Computed values

r2SCAN ΔSCF gives the metal atom (of those within 4 Å) whose 1s level changes most at an O vacancy (charge +2) in amorphous phase of InGaZnO$_{4}$ (3 K/ps quench) (remark: not checked against measurements; a learned potential made the glass; some sites include a lasting rearrangement of the glass) a 1σ of the In 3d CLS (N = 15 sites with In as that atom) of 0.26 eV and a 1σ of the Zn 2p CLS (N = 12 sites with Zn as that atom) of 0.31 eV.
CCSD(T)//ωB97X-D3(BJ) predicts that the gas-phase ligand exchange GeCl4 + SiF4 → GeCl3F + SiClF3 (remark: not checked against measurements) has a ΔH$_{rxn}$ at 298 K of 63.8 kJ/mol.
PBEsol ΔSCF on r2SCAN+rVV10 geometries gives an O atom (in a molecule with no bond to the surface; bonded to C; one of 3 alike) of intact adsorbed tricarbonyl(2,3-dimethylbutadiene)ruthenium on hydroxylated α-Al2O3(0001), with 15.3 bridging OH per nm² (coverage 0.73 per nm²) (remark: its lab check passed, but had no case like this) an O 1s binding energy (referenced to the vacuum level of the adsorbate-free surface, calibrated to one measured line) of 537.96 eV and a binding energy offset of the oxygen 1s photoemission peak from the substrate's own peak of 3.61 eV.
HSE06 gives interstitial Al in wurtzite AlN (P63mc) (net spin 1 μB at charge 0 and 0 μB at charge -1, in a metastable form at charge -1) (remark: such values missed their lab check) a Franck–Condon relaxation energy in charge state 0 after a vertical transition from charge state -1 of 0.85 eV, a Huang–Rhys factor S for relaxation in charge state 0 from the geometry of charge state -1 of 18, an effective harmonic phonon energy of the q = 0 potential energy curve in the 0/-1 configuration coordinate diagram of 41 meV, a Franck–Condon relaxation energy in charge state -1 after a vertical transition from charge state 0 of 0.74 eV, a Huang–Rhys factor S for relaxation in charge state -1 from the geometry of charge state 0 of 15 and an effective harmonic phonon energy of the q = -1 potential energy curve in the 0/-1 configuration coordinate diagram of 41 meV.